[HSE06] monoclinic ZrO2 (space group P21/c), Pb on Zr's site, charge -1, spin 1/2, about C1 symmetry, nucleus: O with 2 Zr at 2.00 to 2.10 Å and 1 Pb at 2.19 Å, 2.19 Å from the atom with the most spin (remark: this charge is never the stable one): a_iso(¹⁷O) = -62.9 MHz, ¹⁷O anisotropic HFCC A_aniso (A∥ = A_iso + 2A_aniso) = -15.0 MHz, e²qQ/h for ¹⁷O = -2.81 MHz, quadrupolar asymmetry parameter ηQ = 0.38, site spin magnetisation (Voronoi-cell integration) = 0.093 electrons, site-projected net spin of s character (PAW sphere) = 0.008 electrons
[PBEsol + harmonic transition-state theory on rescaled r2SCAN geometries and vibrations] Ni3Al (space group Pm-3m, #221), sulfur hopping between interstitial positions, p(H2S) = p(H2) = 1 bar, assuming a dilute solution and no compound formation (remark: not checked against measurements; run without spin, though r2SCAN would give the crystal moments): log₁₀[Φ/(atoms m⁻¹ s⁻¹)] at 100 °C = -18.3, log₁₀[Φ/(atoms m⁻¹ s⁻¹)] at 400 °C = -1.1, log₁₀[Φ/(atoms m⁻¹ s⁻¹)] at 800 °C = 6.9
[PBEsol on r2SCAN geometries] Ni2Al3 (space group P-3m1, #164), substitutional platinum impurity at the nickel site (remark: not checked against measurements): solution energy of Pt relative to bulk Pt and bulk Ni = -0.72 eV
[HSE06] zinc-blende GaP, helium hopping between interstitial positions, path: the lowest for long-range travel, charge 0 (remark: not checked against measurements): ΔP_min, lowest principal value of the transition-state elastic dipole tensor less the orientational average of the ground-state one (P > 0 for expansion) = -2.5 eV, intermediate principal component of the activation elastic dipole, saddle point minus orientation-averaged ground state (positive if it expands the crystal) = 3.2 eV, maximum eigenvalue of the elastic dipole difference P_saddle − ⟨Pgs⟩, with ⟨ ⟩ the average over orientations (positive = expansive) = 3.2 eV
[RPBE on rescaled rev-vdW-DF2 geometries] O(ads) on the Ir (100) facet, most favorable site, 1.7 O atoms nm⁻² (remark: the same calculation in rev-vdW-DF2 missed its lab check on pure metals; the real surface reconstructs, unlike this one): ΔE_O = E(O*) − E(*) − [E(H2O, gas) − E(H2, gas)] = 0.72 eV
[r2SCAN+rVV10] OH-terminated α-Al2O3(0001) with 15.3 bridging OH nm⁻², band of the rock of CH3 bonded to Si (mixed with the bend of OH bonded to two Al; the highest in wavenumber of 3 such; 2 modes per cell) at the reacting site before the step O-SiMe3* + Al2Me6 → O-Al2Me5* + SiMe4 (earlier: SiMe3(NMe2) binds at O-H and loses NMe2 as HNMe2), 1.4 nm² surface cell (remark: not checked against measurements): surface-normal component of the infrared intensity per cell = 14 km/mol
[r2SCAN+rVV10] W/o-ZrO2/W stack in short circuit ((001)-oriented Pca2_1 film, (110)-oriented metal), 8 cation planes thick, bcc W strained to fit the film, abrupt single-domain model, polarization counted from cubic fluorite, with 1/2 O added and 1/2 H added for each outermost cation at its top interface, polarized away from the top interface, planes counted from the interface that the polarization points away from (remark: not checked against measurements): average atoms-in-molecules (AIM) charge per cation in cation layer 7 = 2.67 e, average atoms-in-molecules (AIM) charge per cation in cation layer 8 = 2.28 e
[r²SCAN] silicon-doped tetragonal-phase Hf0.25Zr0.75O2 (P42/nmc), doping level 3.12% of cation sites, no applied stress, one SQS realization with cell contents Zr24Hf7SiO64 (remark: the same calculation in r2SCAN+rVV10 missed its lab check): relative energy with respect to the ferroelectric Pca2_1 phase = -5.4 meV per formula unit
[PBE0-D3(BJ)//ωB97X-D3(BJ)] the gas-phase ligand exchange MoHCp(CO)3 + AlCl3 → MoHCl(CO)3 + AlCpCl2 (remark: not checked against measurements): enthalpy of the singlet transition state for step 1 of 2 relative to the separated reactants at 298 K = 62.3 kJ mol⁻¹
[PBE0-D3(BJ)//ωB97X-D3(BJ)] gas-phase dissociative ionization e⁻ + Cu(hfac)2 → Cu(hfac) + hfac⁺ (rearranged) + 2 e⁻, hfac: hexafluoroacetylacetonato (remark: not checked against measurements): thermochemical threshold at 0 K = 13.37 eV
[transition-state theory with Eckart tunneling on r2SCAN-D4//ωB97X-D3(BJ)] gas-phase insertion SiH(N(CH3)2)3 + SiCl2 → CH3N(CH3)Si(N(CH3)2)(SiHCl2)N(CH3)CH3 (remark: the same calculation in ωB97M-V missed its lab check on rates; may be far slower at low pressure): log₁₀[k∞(100 °C)/(cm³ molec⁻¹ s⁻¹)] = -16.6, log₁₀[k∞(200 °C)/(cm³ molec⁻¹ s⁻¹)] = -16.3, log₁₀[k∞(300 °C)/(cm³ molec⁻¹ s⁻¹)] = -16.1, log₁₀[k∞(400 °C)/(cm³ molec⁻¹ s⁻¹)] = -16.0
[PBEsol on r2SCAN geometries] Ni2Si (space group Pnma, #62), substitutional platinum impurity at the silicon site (remark: not checked against measurements): solution energy of Pt relative to bulk Pt and bulk Si = 2.09 eV
[r2SCAN ΔSCF on r2SCAN+rVV10 geometries] pristine (010) facet of Pnma NiSi (smallest lattice constant b), O atom (bonded to C and Ti, and to Si of the surface; one of 2 alike) of intact adsorbed Ti(OiPr)4, adsorbed at a surface density of 0.44 × 10¹⁴ per cm² (remark: its lab check passed, but had no case like this; the thin slab distorts; the surface is metastable, as it has a lower form; partly dissociated, with a bond stretched by over 18%): O 1s core-level binding energy relative to EF (calibrated against one experimental peak) = 532.25 eV
[PBEsol] one Al adatom at the triangular-microfaceted B step of the Au(111) surface (remark: the same calculation in r2SCAN+rVV10 missed its lab check on barriers; the adatom is metastable, as it's lower once it enters or rearranges the surface): energy barrier for adatom hops across the upper terrace = 0.112 eV, barrier to adatom hopping along the ascending step edge, on the lower terrace side = 0.214 eV, downhill hopping barrier across the step, from the upper edge = 0.304 eV, excess energy of the hop-down transition state over the terrace-hop transition state = 0.131 eV, step-edge exchange barrier for downward transport, referenced to the adatom at the upper edge = 0.029 eV, ESB for descent by exchange (descent transition state relative to terrace transition state) = -0.144 eV
[r²SCAN] indium gallium oxide (amorphous, 3 In per 1 Ga), In atom (bonded to 5 O; 2.77 Å from the defect) at interstitial H (charge -1; as a hydroxyl; nearest metals In at 2.5 Å, In at 2.6 Å, In at 2.8 Å, In at 3.0 Å and In at 3.3 Å) (remark: such values missed their lab check, which had only other elements; a learned potential made the glass; it may ionize in a larger cell; metals trap two of the electrons, and in HSE06 such forms are almost never as stable as charge +1): ¹¹⁵In C_Q = -251 MHz, ηQ = 0.42
[PBEsol] W (space group Im-3m, #229), randomly distributed Zn_W substitutional defects, 3.0 defects per 100 lattice sites: typical nearest-neighbour Zn–Zn separation = 5.34 Å, typical nearest-neighbor distance from Zn to W = 2.73 Å, typical nearest-neighbour W–W separation = 2.70 Å
[optB88-vdW//rev-vdW-DF2] SiH3CH3* ⟶ CH3* + SiH3* on Co/Si-terminated CoSi(100) with an iPr-amd areal density of 1.3 per nm², 1.56 nm² cell, iPr-amd: N,N'-diisopropylacetamidinate (remark: the same calculation in rev-vdW-DF2 missed its lab check on clean surfaces' barriers; the barrier may be too high, as the path starts above the reactants' lowest state): reverse reaction barrier with respect to separately adsorbed products = 1.16 eV, transition-state energy relative to the gas-phase reactant = 0.00 eV
[r2SCAN+rVV10] bare amorphous InGaZnO4, band of the umbrella of CH3 bonded to Ga (mixed with the umbrella of CH3 bonded to two Zn; one mode per cell) at the reacting site after the step AlMe2* → AlMe* + Me* (earlier: AlMe3 monomer dissociates at its bond to Me), 1.2 nm² cell (remark: not checked against measurements; one small patch, and a learned potential made the glass; the product may have lower forms): surface-normal component of the infrared intensity per cell = 5.5 km/mol
[rev-vdW-DF2] clean Ta(110), ordered monolayer of the carboxylic acid C7H6O2 (R-COOH → RCOO* + ½ H2, R = phenyl), 3.72 molecules/nm², 2 per cell (remark: not checked against measurements; a carboxylate has bent over, and binds through its carbon too): energy of reaction per attached molecule starting from the unfunctionalised substrate and the gas (negative if downhill) = -3.68 eV, grafting energy per unit area from the vapour onto the ungrafted surface (negative = favourable) = -13.7 eV/nm²
[one-shot HSE06 on r2SCAN+rVV10 orbitals and geometries] unsupported 5-cation-layer Hf0.5Zr0.5O2 (101) slab cleaved from the tetragonal P42/nmc phase, indices based on a 3.6 × 3.6 × 5.2 Å unit cell, alternating Hf/Zr layers, 4 extra O (peroxo) per 45 Å² on each side (remark: not checked against measurements; it may have no barrier to the lower form; only metastable): E_surf (mean of both faces, relative to the crystal and free O2 at 0 K) = 2.13 J m⁻², relative energy (references: bulk monoclinic P21/c and free O2, 0 K) = 725.4 meV per cation
[r²SCAN] indium zinc oxide (amorphous, 1 In per 3 Zn), O atom (bonded to 1 In and 3 Zn; 3.59 Å from the defect) at an O vacancy (charge +2; the missing O was bonded to 2 In and 1 Zn; nearest metals In at 2.4 Å, In at 2.4 Å, Zn at 2.7 Å, Zn at 3.0 Å and Zn at 3.4 Å) (remark: not checked against measurements; a learned potential made the glass; without the cell's charged background, about 0.2 eV higher per unit of positive charge; with the core hole its sign may differ): initial-state O 1s binding energy relative to the average for oxygen in the defect-free film = -0.52 eV, O 1s binding energy shift in the initial-state approximation, relative to the same atom without the defect = -0.14 eV
[PBEsol] low-cristobalite SiO2(101) (single-silanol coverage: 4.9 nm⁻²), band of the symmetric Si-Cl stretch of Cl bonded to Si (mixed with the skeletal bend at Si bonded to C, two Cl and O; one mode per cell) at the reacting site after the step O-H* + Si(nPr)Cl3 → O-Si(nPr)Cl2* + HCl, 1.6 nm² surface cell (remark: not checked against measurements; the product may have lower forms; less sure, as it couples to atoms that were held; rough, from few k-points): IR intensity per cell summed over both in-plane directions = 100 km/mol
[r2SCAN molecular dynamics] Si(100)-(2×1), with one Cl on each dimer atom, one impact of a neutral 25 eV Ne atom, incident along the normal, aimed at a point 0.1 Å from the highest Si atom, on a line that passes 0.75 Å from Cl 1.9 Å above the top and 0.10 Å from Si at the top, slab at 0 K (remark: one trajectory, not a mean): largest depth attained by Ne along the inward normal from the uppermost host atom (negative above it) = -2.14 Å, minimum projectile–Cl separation during the impact = 1.40 Å, minimum projectile–Si separation during the impact = 2.32 Å, maximum Si recoil energy in the slab = 1.36 eV, maximum Cl recoil energy in the slab = 11.98 eV
[r²SCAN] non-crystalline In–Ga–Zn oxide with [In]:[Ga]:[Zn] = 2:1:3, O atom (bonded to 1 In, 1 Ga and 1 Zn; 3.00 Å from the defect) at an O vacancy holding one H (charge -1; as H on metal; the missing O was bonded to 2 In and 2 Zn; nearest metals In at 1.4 Å, In at 2.3 Å, Zn at 2.4 Å, Zn at 3.1 Å and Zn at 3.1 Å) (remark: not checked against measurements; a learned potential made the glass; it may ionize in a larger cell; metals trap two of the electrons, and in HSE06 such forms are almost never as stable as charge +1; without the cell's charged background, about 0.2 eV higher per unit of positive charge; with the core hole its sign may differ): initial-state O 1s binding energy relative to the average for oxygen in the defect-free film = -0.36 eV, O 1s binding energy shift in the initial-state approximation, relative to the same atom without the defect = -0.03 eV
[r²SCAN] Ti2AlN (space group P6_3/mmc, #194), carbon trapped by the nitrogen vacancy, C in 6-fold Ti coordination: q_Bader(C) = -2.02 e, C Bader volume = 12.4 Å³
[HSE06 ΔSCF on r2SCAN+rVV10 geometries] clean β-Si3N4(0001) surface, surface N atom (bonded to 2 Si, and to C and Mg of the adsorbate; 0.5 Å below the adsorbate-free surface's top heavy atom) beside reacted MgCp2 (split into C5H5Mg (on N and Si) and C5H5 (on Si)), adsorbed at a surface density of 0.67 × 10¹⁴ per cm² (remark: its lab check passed, but had no case like this; the surface is metastable, as it has a lower form; other products may be lower): binding energy Eb of the nitrogen 1s level with respect to the vacuum level of the surface without adsorbates (calibrated to one measured line) = 403.59 eV, ΔBE(N 1s) vs. the substrate peak = 0.94 eV
[HSE06 on r2SCAN geometries] indium zinc oxide (amorphous, 5 In per 1 Zn), O atom (bonded to 4 In; 3.35 Å from the defect) at interstitial H (charge -1; as H on metal; nearest metals In at 1.8 Å, In at 1.9 Å, In at 3.0 Å, In at 3.5 Å and Zn at 3.6 Å) (remark: such values missed their lab check; a learned potential made the glass; usually not the lowest form at this charge): ¹⁷O quadrupole coupling C_Q (eQV_zz/h) = 1.33 MHz
[r²SCAN] indium gallium oxide (amorphous, 1 In per 2 Ga), Ga atom (bonded to 5 O at 1.88 to 2.00 Å), defect-free, melt-quenched sample 4 (remark: such values missed their lab check; a learned potential made the glass; the sign means little, as η is near 1): ⁷¹Ga C_Q = -10.6 MHz, ηQ = 0.91
[HISS] interstitial O near the interface of HfO2/SiO2 on Si(001), 1.9 Å into the amorphous HfO2 from interface 2, the first interface of SiO2 with HfO2, bonded to 2 Hf + 1 O at charge 0, bonded to 3 Hf at charge -2 (remark: one site in one model; one charge is only metastable; the same calculation in HSE06 missed its lab check): thermodynamic transition level ε(0/-2) relative to the Si valence band maximum = -1.27 eV
[a collision-limit estimate on PBE0-D3(BJ)] gas-phase reaction Ti(iPr)(OMe)3 → Ti(OMe)3 + iPr (remark: not checked against measurements): upper-bound log10 k(p→∞) at 200 °C, with k in s⁻¹ = -1.5, upper-bound log10 k(p→∞) at 300 °C, with k in s⁻¹ = 2.3, upper-bound log10 k(p→∞) at 400 °C, with k in s⁻¹ = 5.0
[LAK on r2SCAN geometries] indium gallium oxide (amorphous, 2 In per 1 Ga), O atom (bonded to 4 In; 2.79 Å from the defect) at an O vacancy holding two H (charge 0; as two H on metals; the missing O was bonded to 2 In and 2 Ga; nearest metals Ga at 2.0 Å, Ga at 2.0 Å, In at 2.6 Å, In at 2.6 Å and Ga at 3.5 Å) (remark: such values missed their lab check; a learned potential made the glass): ¹⁷O quadrupole coupling C_Q (eQV_zz/h) = 2.24 MHz
[LDA on r2SCAN+rVV10 geometries] short-circuited capacitor of tetragonal P4mm PbZr0.5Ti0.5O3(001) with Rh-terminated RhAl(001) electrodes, 17 cation planes thick, ending in (Zr,Ti)O2, ordered alloy, CsCl-type RhAl strained to fit the film, abrupt single-domain model (remark: the same calculation in r2SCAN+rVV10 missed its lab check; the electrode is strained by up to 5.2%; carriers spilled into the film in r2SCAN+rVV10, so barriers and fields reflect a pinned band edge, not the interface; includes any change in the interface's bonding): Φn(P away from electrode) − Φn(P toward electrode) = 1.29 eV